Simulation summary

Sb2S3 (R-3m)
functional: PET-MAD-S 1.6+D3(BJ) (machine-learned potential)
lowest optical phonon frequency at Γ (imaginary shown as negative): 52.82 cm-1

TiMoN2 (titanium molybdenum nitride) (P-6m2), at 6 GPa
functional: PET-OMat-S (machine-learned potential)
lowest optical phonon frequency at Γ (imaginary shown as negative): 246.3 cm-1

SrNbO3 (strontium niobium oxide) (Pm-3m), at the lattice parameters of SrTiO3
functional: GGA-PBEsol
lowest optical phonon frequency at Γ (imaginary shown as negative): 131.2 cm-1

Ta2VC2Si (I4mm)
functional: MACE-MPA-0 (machine-learned potential)
lowest optical phonon frequency at Γ (imaginary shown as negative): 68.72 cm-1

Al3PAsSb (P3m1)
functional: GGA-PBE
lowest optical phonon frequency at Γ (imaginary shown as negative): 55.56 cm-1

LuInGa2O6 (lutetium indium gallium oxide) (Cm)
functional: MACE-MPA-0 (machine-learned potential)
lowest optical phonon frequency at Γ (imaginary shown as negative): 78.00 cm-1

wurtzite CdSe (P63mc), +3% uniaxial strain along [0001]
functional: r²SCAN
lowest optical phonon frequency at Γ (imaginary shown as negative): 32.55 cm-1

TeSe5 (P1), [001] axis strained uniaxially by -3%
functional: GGA-PBEsol
lowest optical phonon frequency at Γ (imaginary shown as negative): 56.41 cm-1

MgSiN2 (R3m), ε_biax = +3% in the (0001) plane
functional: GGA-PBE
lowest optical phonon frequency at Γ (imaginary shown as negative): 212.8 cm-1

LuScO3 (lutetium scandium oxide) (R3m), [0001] axis strained uniaxially by +1.5%
functional: PET-OMat-S (machine-learned potential)
lowest optical phonon frequency at Γ (imaginary shown as negative): 113.7 cm-1

B1 TiC, [001] axis strained uniaxially by +2%
functional: GGA-PBE
lowest optical phonon frequency at Γ (imaginary shown as negative): 466.8 cm-1

SnSi11 (P-4m2), +3% biaxial strain in the (001) plane
functional: GGA-PBEsol
lowest optical phonon frequency at Γ (imaginary shown as negative): 66.75 cm-1